crystal  symmetry  case  functional  remark  result
clean TiN(100) surface  -  reaction MoCl5 → MoCl4* + Cl* at a full inhibitor layer of ethanol (bound by EtOH → C2H5O* + ½ H2; 6.7 per nm²), surface cell area 1.78 nm², p = 10 Pa  transition-state theory on rev-vdW-DF2//r2SCAN+rVV10  not checked against measurements; a product has no bond to the surface, and might desorb; an unconfirmed saddle; each molecule is taken to wait as the bound ion; with estimated vibrations  log10 of the reverse rate constant in s⁻¹ at 400 °C 4.8
β-Si3N4(0001) with 6.0 OH and 6.0 NH per nm²  -  bis(tert-butylimido)bis(dimethylamido)molybdenum adsorbed, 1.50 nm² cell, gas at 10 Pa  transition-state theory on optB88-vdW//r2SCAN+rVV10  not checked against measurements; the slab has a lower form  lg θ_eq for molecular adsorption at 250 °C, with no reactions considered -4.3
low quartz (silicon(IV) oxide)  -  As-C pair (As_{Si}–C_{Si}), charge 0, spin 1/2, about C1 symmetry, nucleus: C with 4 O at 1.38 to 1.40 Å, part of the defect, 2.95 Å from the atom with the most spin  r2SCAN on HSE06 geometries  this charge is never the stable one; in a test radical the isotropic part was over 25% off the all-electron value  isotropic ¹³C hyperfine coupling constant -12.5 MHz; b(¹³C) (where A∥ = a + 2b) 1.88 MHz
bare Pt(111) slab  -  one impact of a neutral 6.8 eV Xe atom, configuration of maximum force on the projectile, approach at 30° from perpendicular, extrapolated incoming path passing two first-layer Pt atoms at 0.68 and 1.95 Å, target temperature 0 K  PBEsol on r2SCAN geometries  not checked against measurements; one trajectory, not a mean  E_pot − E_pot(slab at rest, projectile at ∞) 3.54 eV
Pd3Tl2Se2  R-3m  r2SCAN structure  HSE06 hybrid DFT  -  average carrier speed at the Fermi level 5.23 ×10⁵ m/s
FSG (SiOF) with 7 at.% F (modeled as Si36F8O68)  -  reaction Si-O + HF → Si-F + H-O of one molecule with one Si-O bond, single typical site: bond length 1.62 Å, Si under attack with 4 O neighbors, departing O with 2 Si neighbors and a bond angle of 150°  r2SCAN on r2SCAN+rVV10 geometries  not checked against measurements; the glass is a bond-switching model  pre-reactive complex energy relative to the separated reactants (free molecule and empty glass) -0.22 eV
indium gallium zinc oxide  P2/m, #10  Sn-Zn pair (Sn_{In}–Zn_{Ga}), Ga and Zn ordered in rows, charge +1, spin 1/2, on the In site with 6 O at a mean 2.19 Å, about Cs symmetry, nucleus: Ga with 5 O at 1.89 to 2.00 Å, 1.94 Å from the atom with the most spin  PBEsol on HSE06 geometries  not a gapped ground state in this method; the isotropic part lacks core polarization  gallium-69 contact hyperfine constant -45.3 MHz; Ga-69 dipolar hyperfine constant A_dip (A∥ = A_iso + 2A_dip) 0.11 MHz
ZrCp(NMe2)3 adsorbed on Si(100)-(2×1), with one OH and one H on each dimer, and every OH on the same side of the row  -  adsorbed without dissociation, 0.85/nm²  rev-vdW-DF2//r2SCAN+rVV10  not checked against measurements; at best metastable, as a reacted form is lower in r2SCAN+rVV10  energy of adsorption, negative when adsorption is favorable -1.00 eV
lone iridium adatom at a B step on Ir(111) whose edge has zinc in every second site  -  -  transition-state theory on RPBE with r2SCAN+rVV10's prefactor  the same calculation in r2SCAN+rVV10 missed its lab check on barriers; the adatom is metastable, as it's lower once it enters or rearranges the surface; the added element's arrangement is assumed  per-path rate constant for interlayer hopping down the step at 25 °C 2.6e-05 s⁻¹; per-path rate constant for interlayer hopping down the step at 100 °C 0.064 s⁻¹; per-path rate constant for interlayer hopping down the step at 250 °C 460 s⁻¹; per-path rate constant for interlayer hopping down the step at 400 °C 64000 s⁻¹
zinc-blende SiGe  F-43m  Co on Si's site, an ordered alloy, net spin 1 μB at charge 0 and 2 μB at charge -1  DD-r2SCAN  may be a broken-symmetry spin state  acceptor ionization energy (-1/0) 0.35 eV; E_c − ε(-1/0) 0.75 eV
InGaZnO4 (R3m) with W on 11.1% of the Zn sites (1.4×10²¹ cm⁻³)  -  crystal with Ga and Zn in separate layers, periodic array of neutral dopants, at the undoped r2SCAN lattice, site symmetry m, no spin-orbit coupling  TASK on r2SCAN geometries  not checked against measurements  penetration of the Fermi level into the conduction band 1.758 eV
Sn adatom on free-standing 1H-MoS2 monolayer with a MoS_3 vacancy cut from the upper face, one Mo removed with three of its S neighbours  -  -  RPBE on r2SCAN+rVV10 geometries  not checked against measurements; leaving the opening costs more  energy barrier for penetration through the sheet from above, measured from the landing site 0.53 eV; activation energy for passing through the sheet from below, starting from the landing site 0.86 eV
wurtzite AlN with Yb on 16.7% of the cation sites  -  stress-free, one quasi-random Al40Yb8N48 cell, single domain  r2SCAN meta-GGA  the same calculation in r2SCAN+rVV10 missed its lab check  piezo coefficient d33 9.4 pm/V; piezo coefficient d31 -3.9 pm/V; piezo coefficient d15 -3.1 pm/V; d33,f with in-plane substrate clamping, along c 6.23 pm/V
GaN(10-10) with each surface Ga terminated by one F and each surface N by one H  -  etch step *NH + HBr(g) → Br (on 1 Ga) + *NH-H (HBr splitting its H-Br bond), 0.99 nm² surface cell  r2SCAN+rVV10  -  new N-H bond length in the product 1.02 Å
LaAu  Pnma, #62  r2SCAN-relaxed structure, b < c < a  PBEsol + Boltzmann transport with a constant mean free path  not checked against measurements  three-axis average of the transverse orbital MR at a field-mean free path product of 100 T nm 4.8 %; three-axis average of the transverse orbital MR at a field-mean free path product of 1000 T nm 110 %; orbital Δρ_∥/ρ_0 averaged over three axes at Bℓ = 100 T·nm 2.0 %; orbital Δρ_∥/ρ_0 averaged over three axes at Bℓ = 1000 T·nm 29 %
bare ruthenium(0001)  -  reaction C5H9O2* → C4H9* + CO2 at a full inhibitor layer of pivalic acid (bound by tBuCOOH → C5H9O2* + ½ H2; 3.8 per nm²), 1.57 nm² supercell  rev-vdW-DF2//r2SCAN+rVV10  r2SCAN+rVV10 missed its lab check on layers' densities and losses; other bonds change too  reaction energy with products adsorbed 1.12 eV; reaction energy including product desorption 1.08 eV; byproduct desorption energy, E_des -0.04 eV
acidic Zr–N hydrolysis of ZrF3-NHZr(OH)3 (oxidized Zr nitride surface cluster) with H3O⁺(aq)  -  3 additional explicit water molecules, 1 M etchant, hydrolysis  ωB97M-V/SMD//B3LYP-D4  this method missed its lab check; the change with temperature is unreliable; the metal has fewer neighbors than in many solids, so may react far more easily than its film; the metal may hold too few waters; ωB97M-V's barriers on metals are below measured ones; forms with a further bridge, which can be much lower, were left out  activation free energy at 80 °C (largest rise from the reactants or any earlier minimum) 52.5 kJ/mol; base-10 logarithm of the per-bond Eyring rate in s⁻¹ at 80 °C and an etchant concentration of 1 mol L⁻¹ 5.1; activation free energy at 160 °C (largest rise from the reactants or any earlier minimum) 53.2 kJ/mol; base-10 logarithm of the per-bond Eyring rate in s⁻¹ at 160 °C and an etchant concentration of 1 mol L⁻¹ 6.5
anatase polymorph of TiO2 with 1 Mg and 1 W incorporated substitutionally at Ti sites for every 8 formula units  -  lowest-energy configuration found, relaxed to zero stress, space group P-42m, parent anatase axes with a ≤ b, single domain at 0 K and constant strain  DFT-LDA  the same calculation in r2SCAN+rVV10 missed its lab check  differential permittivity along b averaged over fields from −1 to +1 MV/cm 43.1; field-induced polarization along b at 1 MV/cm 3.73 μC cm⁻²; energy-storage density W at E = 1 MV/cm (E ∥ b) 1.85 J/cm³
aqueous Ge-Si oxidation by CH3CO3H (SiGe cluster model: GeH(SiH3)2-SiH3)  -  +3 explicit H2O, 1 M etchant, 1-step oxidation  ωB97M-V/C-PCM//B3LYP-D4  this method missed its lab check; the change with temperature is unreliable; ωB97M-V's barriers for Ge and SiGe are far above those from measured etch rates  base-10 logarithm of the per-bond Eyring rate in s⁻¹ at 80 °C and an etchant concentration of 1 mol L⁻¹ -8.0
gaseous MoOF  -  10 Pa in N2 carrier gas at 100 Pa  unimolecular rate theory on r2SCAN-D4//PBE0-D3(BJ)  the same calculation in ωB97M-V missed its lab check on main-group rates  decadic logarithm of the maximum total rate coefficient for single-step unimolecular decomposition in s⁻¹ at 100 °C -71.4; decadic logarithm of the maximum total rate coefficient for single-step unimolecular decomposition in s⁻¹ at 200 °C -54.3; decadic logarithm of the maximum total rate coefficient for single-step unimolecular decomposition in s⁻¹ at 300 °C -43.1; decadic logarithm of the maximum total rate coefficient for single-step unimolecular decomposition in s⁻¹ at 400 °C -35.3
carbon  Fd-3m, #227  substitutional O (O_{C}), charge -2, atom: C with 3 C at 1.45 to 1.46 Å, 2.1 Å from the defect  PBEsol ΔSCF on r2SCAN geometries  such values missed their lab check  E_B(C 1s) − E_B(C 1s, perfect crystal) -5.48 eV
gaseous InEt  -  name: ethylindium  ωB97M-V//ωB97X-D3(BJ)  not checked against measurements; more diffuse functions might bind the anion more  adiabatic electron affinity 0.16 eV; VDE of the anion 0.15 eV
c-boron nitride  -  Na-for-B substitution (Na_{B}), defect density 1e20 cm-3, +1 charge state, 3 unpaired spins, electron-phonon scattering not included  HSE06 (partly with r2SCAN force constants) + T-matrix and Boltzmann transport  the same calculation in r2SCAN missed its lab check on dopants that give free carriers; the defect's scattering is probably a little low; leaves out scattering by the defect's spin or reorientation; from a small supercell, whose images affect the defect strongly  mean defect-induced phonon scattering rate at 3 THz 3.2 ns⁻¹; mean defect-induced phonon scattering rate at 4 THz 35 ns⁻¹; mean defect-induced phonon scattering rate at 6 THz 250 ns⁻¹; mean defect-induced phonon scattering rate at 8 THz 42 ns⁻¹; mean defect-induced phonon scattering rate at 12 THz 74 ns⁻¹; mean defect-induced phonon scattering rate at 16 THz 130 ns⁻¹
reaction [Ga(H2O)6]³⁺ + C5H7O2⁻ ⇌ [Ga(C5H7O2)(H2O)4]²⁺ + 2 H2O in aqueous solution  -  ligand, in any protonation state: acetylacetonate  ωB97M-V/SMD//B3LYP-D4 with no outer waters  this method missed its lab check; the method's mean absolute error on like measurements is 8.1 log units  log10 of the complex formation constant at 25 °C 24.5; standard-state reaction Gibbs free energy (25 °C) -139.8 kJ/mol
HCOOH* dissociation to HCOO* + H* on F/Mo(110) with 10.7 F atoms/nm²  -  surface cell area 1.12 nm²  optB88-vdW//rev-vdW-DF2  the same calculation in rev-vdW-DF2 missed its lab check on clean surfaces' barriers; the layer has a lower arrangement that the search missed; the barrier may be too high, as the path starts above the reactants' lowest state; any barrier to entering the layer is left out  transition-state level on the energy profile, with the gas-phase reactant as zero -0.62 eV
O vacancy with one extra N atom near the interface between (001)-oriented bixbyite In2O3 and an amorphous Al2O3 overlayer  -  depth into In2O3 (bixbyite) from interface 1: 0.0 Å  HSE06 hybrid DFT  one site in one model  net magnetic moment (spin only) in charge state -1 0.00 μB; length of the shortest bond formed by the N atom, with Al, charge state -1 1.871 Å; IAO atomic charge of N for the defect in charge state -1 -1.01 e
Ge(111)-Br surface  -  reaction H(g) + Br* → HBr(g) (abstraction by a radical) at a surface Ge atom, 1.25 nm² surface cell  HSE06-D3(BJ)//r2SCAN+rVV10  not checked against measurements  precursor-state adsorption energy before reaction (negative = bound) -0.02 eV; energy of the separated products relative to the separated reactants -0.65 eV; reaction energy excluding product desorption (separated reactants to adsorbed products) -1.07 eV; E_des (product) 0.42 eV
bare Ru(0001) vs. methylated amorphous SiO2 standing in for SiOCH, σ(Si-CH3) = 2.8 nm⁻², σ(OH) = 1.4 nm⁻²  -  initial uptake of tricarbonyl(trimethylenemethane)ruthenium after the inhibitor 1-hexyne (100 Pa; a layer with a one-molecule gap in each cell wherever it stays), p_precursor = 10 Pa  transition-state theory on r2SCAN+rVV10 (no better than guessing on published processes)  this method missed its lab check on sticking probabilities; first steps on ideal surfaces, not a film's selectivity; one patch of a glass that a learned potential made; the slab may have a lower form; this approach missed its lab check on selectivity; uptake on Ru(0001) is rough; uptake on SiOCH may be too low  log10 of the uptake rate ratio of Ru(0001) to SiOCH at 150 °C -17.4
orthorhombic (Pca2_1) Hf0.5Zr0.5O2(001) ferroelectric capacitor with W(110) electrodes at zero bias  -  8 cation planes thick, ordered alloy, bcc W strained to fit the film, abrupt single-domain model, polarization counted from cubic fluorite, with La in place of all the outermost cations and 1/2 O removed for each outermost cation at its top interface, polarized toward the top interface, planes counted from the interface that the polarization points away from  r2SCAN+rVV10  not checked against measurements  N(E_F) in cation plane 7 0.0076 per eV per cation; N(E_F) in cation plane 8 0.15 per eV per cation
θ-copper dialuminide  I4/mcm, #140  orientation-averaged, single crystal, diffuse surface scattering (p = 0)  PBEsol + a Boltzmann size-effect model  not checked against measurements; its bulk resistivity comes from a calculation that missed its lab check  resistivity at 295 K for a film thickness of 5 nm 12.1 micro-ohm cm; resistivity at 295 K for a film thickness of 10 nm 8.72 micro-ohm cm; resistivity at 295 K for a film thickness of 20 nm 6.87 micro-ohm cm; resistivity at 295 K for a film thickness of 50 nm 5.71 micro-ohm cm
BaPd2P4  I4/mmm, #139  relaxed using the r2SCAN functional  LAK  -  average carrier speed at the Fermi level 5.08 ×10⁵ m/s
amorphous Ga-Zn-O with Ga:Zn = 1:1  -  Ga atom (neighbours O at 1.84, 1.85, 1.87 and 1.87 Å; nearest metal Ga at 2.89 Å; 4.46 Å from the defect) at an O vacancy (charge +1; the missing O was bonded to 3 Ga; nearest metals Ga at 1.9 Å, Ga at 2.3 Å, Zn at 2.8 Å, Ga at 3.0 Å and Zn at 3.4 Å)  LAK on r2SCAN geometries  a learned potential made the glass; this form is never the stable one in HSE06  N_s↑ − N_s↓ in the atom's PAW sphere 0.003 electrons; p-projected spin density integrated over the atomic PAW sphere 0.003 electrons; d-orbital spin population in the atom's PAW sphere 0.001 electrons